crystal, space group, method, computed bandgap energy [eV]
ordered Hg0.25Zn0.75O, P3m1, HSE06 hybrid DFT, 0.76